{"compound": "tetragonal PbZr2O2", "space_group": "#139", "method": "the RPA on the bulk modulus (on r2SCAN's orbitals)", "bulk modulus by the RPA [GPa]": 136}
{"compound": "tetragonal Al2Sn2O5", "space_group": "#139", "method": "r2SCAN+rVV10", "density [g/cm³]": 4.85, "energy above competing phases [meV/atom]": 170, "cohesive energy [eV/atom]": 5.54}
{"compound": "(010) orthorhombic lithium gallium sulfide surface", "space_group": "#29", "method": "DFT (r2SCAN)", "surface energy [J/m2]": 0.53}
{"compound": "monoclinic K3BaNb2As4", "space_group": "#8", "method": "DFT (r2SCAN)", "remark": "the magnetic order is undecided", "largest atomic moment [μB]": 0.33, "magnetisation [T]": 0.00, "lead of parallel spins over the best other order [meV per magnetic atom]": -1}